Task: estimate the DFT-r2SCAN result for P substituting for Se (site 3 of 3) in Cd4Se3Te (space group Pm) (1 in 12).
Answer: unit-cell parameter a 7.239 Å, unit-cell edge length b 4.346 Å, unit-cell parameter c 7.655 Å, average of the 4 shortest interatomic distances from the doping site 2.501 Å and ΔV_atom/V_atom -0.898 %

Q: What does DFT-r2SCAN give for iodine replacing selenium (I_Se) (site 2 of 3) in β-gallium(III) selenide (space group Cc) (1 in 30)?
A: The unit-cell parameter a is 6.764 Å, the unit-cell edge length b is 11.86 Å, the unit-cell parameter c is 6.735 Å, the average of the 3 shortest interatomic distances from the doping site is 2.793 Å and the ΔV_atom/V_atom is 2.305 %.

Q: What does DFT-HSE06 give for Ga4NP2Sb (space group Fmm2) (remark: doubtful: the cell may not be fully relaxed)?
A: The unit-cell parameter a is 7.665 Å, the unit-cell edge length b is 7.668 Å, the unit-cell parameter c is 10.50 Å, the mass per unit volume is 5.129 g/cm³, the mean nearest-neighbour distance is 2.170 Å and the mean P–neighbor distance (4 nearest neighbors) is 2.382 Å.

Task: estimate the DFT-PBEsol result for iron replacing cobalt (Fe_Co) (next to 2 B) in Co21Ga2B6 (space group Fm-3m) (1 in 21).
Answer: unit-cell parameter a 10.33 Å, average of the 2 shortest interatomic distances from the doping site 2.116 Å and ΔV_atom/V_atom 0.270 %

Q: What does DFT-r2SCAN give for barium replacing lanthanum (Ba_La) in SrLaAuIn (space group F-43m) (1 in 8)?
A: The unit-cell parameter a is 7.829 Å, the average of the 8 shortest interatomic distances from the doping site is 3.544 Å and the ΔV_atom/V_atom is 1.381 %.

Q: What does DFT-r2SCAN give for gallium replacing silicon (Ga_Si) in petedunnite (CaZnSi2O6) (space group C2/c) (1 in 8)?
A: The unit-cell parameter a is 9.856 Å, the unit-cell edge length b is 8.931 Å, the unit-cell parameter c is 5.285 Å, the average of the 4 shortest interatomic distances from the doping site is 1.833 Å and the ΔV_atom/V_atom is 0.826 %.

Q: What does DFT-HSE06 give for silicon replacing oxygen (Si_O) in rhombohedral barium titanate (1 in 21)?
A: The unit-cell parameter a is 5.818 Å, the unit-cell parameter c is 7.145 Å, the average of the 2 shortest interatomic distances from the doping site is 2.428 Å and the ΔV_atom/V_atom is 6.729 %.

Q: What does DFT-HSE06 give for LiSc2NbO6 (space group R3)?
A: The unit-cell parameter a is 5.272 Å and the unit-cell parameter c is 14.41 Å.

Q: What does DFT-r2SCAN give for SrAs (space group P-6m2)?
A: The unit-cell parameter a is 4.856 Å, the unit-cell parameter c is 6.092 Å, the mass per unit volume is 4.338 g/cm³, the mean nearest-neighbour distance is 2.912 Å and the minimum nearest-neighbour distance is 2.627 Å.

Task: estimate the DFT-r2SCAN result for aluminum replacing gallium (Al_Ga) in CrPt6Ga (space group P4/mmm) (1 in 4).
Answer: unit-cell parameter a 3.906 Å, unit-cell parameter c 7.790 Å, average of the 12 shortest interatomic distances from the doping site 2.748 Å and ΔV_atom/V_atom -0.166 %

Q: What does DFT-r2SCAN give for Zr5Ge3O (space group P-31m)?
A: The unit-cell parameter a is 8.003 Å and the unit-cell parameter c is 5.618 Å.

Task: estimate the DFT-r2SCAN result for F substituting for Cl (2-fold site) in K2NaIrCl6 (space group I4/m) (1 in 18).
Answer: unit-cell parameter a 6.982 Å, unit-cell parameter c 10.09 Å, average nearest-neighbor distance at the doped site 2.067 Å and ΔV_atom/V_atom -1.755 %

Q: What does DFT-r2SCAN give for Sc2CuAg3 (space group P4mm)?
A: The unit-cell parameter a is 3.469 Å, the unit-cell parameter c is 8.802 Å, the mass per unit volume is 7.479 g/cm³, the mean nearest-neighbour distance is 2.825 Å and the mean Cu–neighbor distance (10 nearest neighbors) is 2.827 Å.

Q: What does DFT-r2SCAN give for Pb substituting for Al (site 2 of 3) in La2PtCu3Al4 (space group C222) (1 in 12)?
A: The unit-cell parameter a is 6.099 Å, the unit-cell edge length b is 6.104 Å, the unit-cell parameter c is 10.34 Å, the average of the 4 shortest interatomic distances from the doping site is 2.676 Å and the ΔV_atom/V_atom is 1.966 %.

Task: estimate the DFT-r2SCAN result for Mg3CdSn2O8 (space group Imm2).
Answer: unit-cell parameter a 6.141 Å, unit-cell edge length b 6.311 Å and unit-cell parameter c 8.769 Å

Task: estimate the DFT-PBEsol result for PtAg (space group Pmmn).
Answer: unit-cell parameter a 2.779 Å, unit-cell edge length b 4.701 Å and unit-cell parameter c 4.830 Å